{"formula": "cristobalite-type germanium dioxide", "sg": "P4_12_12", "xc": "DFT-LDA", "calculated Eg (direct) [eV]": 3.634, "expt.": "GeO2 (rutile, P42/mnm): band gap = 4.68 eV"}
{"formula": "Ga5BiAl2O12", "sg": "R3", "xc": "DFT (PBEsol)", "calculated energy band gap [eV]": 2.08}
{"formula": "Sc2AlN3", "sg": "C2/m", "xc": "DFT (PBE)", "conduction-band effective mass [m0]": 0.30}
{"formula": "O8 Si1 Sn3", "sg": "R-3", "xc": "DFT (PBEsol)", "remark": "without LO-TO splitting", "highest Γ-point phonon frequency [1/cm]": 708}
{"formula": "Al1 C6 Si2", "sg": "C222", "case": "at the lattice parameters of AlSi2O6", "xc": "DFT (PBEsol)", "DOS within ~0.2 eV of EF [states/eV per atom]": 0.323}
{"formula": "ScY", "sg": "R-3m", "xc": "DFT (PBE)", "DOS within ~0.2 eV of EF [states/eV per atom]": 1.719, "mean carrier speed at the Fermi energy [10⁵ m/s]": 2.615}
{"formula": "Co3 Ge1 Ir1 Si3", "sg": "R3", "case": "at 2.5 gigapascals", "xc": "DFT (PBE)", "atomic volume [Å^3/atom]": 11.8}
{"formula": "tungsten ditelluride", "case": "nanosheet", "xc": "DFT (PBEsol)", "ΔEf [eV atom⁻¹]": -0.09}
{"formula": "Zr2SnSiO8", "sg": "I-4m2", "case": "+1% biaxial strain in the (001) plane", "xc": "DFT (PBEsol)", "mh* (harmonic average over directions) [m0]": 3.211}
{"formula": "Au1 Fe1 Ga2", "sg": "P4/mmm", "xc": "SCAN", "DOS within ~0.2 eV of EF [states/eV per atom]": 0.372, "mean carrier speed at the Fermi energy [10⁵ m/s]": 4.763}
{"formula": "O6 Si2 Ti1", "sg": "C2", "xc": "DFT (PBEsol)", "remark": "doubtful: it includes the strain energy of another functional's geometry", "ΔEf [eV atom⁻¹]": -2.83}
{"formula": "Co2 Ta1 W2", "sg": "I4/mmm", "xc": "DFT (PBE)", "atomic volume [Å^3/atom]": 14.3}
{"formula": "Al3 Ga1 O8 Zn2", "sg": "Cm", "xc": "DFT (PBEsol)", "conduction-band effective mass [m0]": 0.30}
{"formula": "La4 O3 S3", "sg": "P2/m", "case": "at 4.5 gigapascals", "xc": "DFT (PBEsol)", "remark": "doubtful", "mh* (harmonic average over directions) [m0]": 0.656}
{"formula": "Al2 Ga1 N2 P1", "sg": "P2_1", "case": "+1% axial strain in the [100] direction", "xc": "GLLB-SC", "conduction-band effective mass [m0]": 0.26}
{"formula": "K1 S2 Sb1", "sg": "R-3m", "xc": "PET-MAD-S 1.6+D3(BJ) (machine-learned potential)", "elastic modulus C44 [GPa]": 30.22, "VRH Poisson's ratio": 0.247, "polycrystalline longitudinal sound velocity [km/s]": 4.586, "polycrystalline transverse sound velocity [km/s]": 2.659, "θD from elastic constants [K]": 297.4}
{"formula": "SiGe", "sg": "P3m1", "xc": "SevenNet-0 (machine-learned potential)", "atomic volume [Å^3/atom]": 21.9}
{"formula": "Mo2 Se3 Te1", "sg": "Imm2", "case": "biaxially strained by -3% in the (010) plane", "xc": "rev-vdW-DF2", "mh* (harmonic average over directions) [m0]": 0.659, "E_strain [meV/atom]": 25.38, "avg. in-plane stress (+ = tension) [GPa]": -6.416}
{"formula": "Bi1 La1 O6 Ti2", "sg": "P4/mmm", "xc": "DFT (PBEsol)", "ΔEf [eV atom⁻¹]": -2.72}
{"formula": "Al2 Ga1 In3 Sb6", "sg": "P-4m2", "case": "biaxially strained by +2% in the (001) plane", "xc": "MACE-MPA-0 (machine-learned potential)", "atomic volume [Å^3/atom]": 33.3}
{"formula": "Cs1 H6 Mn1 Rb1", "sg": "F-43m", "case": "at the lattice parameters of CsKMnH6", "xc": "HSE06 hybrid DFT", "net magnetization [Bohr magnetons per atom]": 0.33}
{"formula": "Sb8Se6Te5S", "case": "sheet, +3% biaxial strain in its plane", "xc": "GLLB-SC", "mh* (harmonic average over directions) [m0]": 0.491}
{"formula": "Cd2 Pb2 Sn1 Te5", "sg": "R3m", "xc": "PET-MAD-S 1.6 (machine-learned potential)", "ΔEf [eV atom⁻¹]": -0.43}
{"formula": "Li2AgHF2", "sg": "P-3m1", "case": "+1.5% biaxial strain in the (0001) plane", "xc": "WC", "atomic volume [Å^3/atom]": 10.4}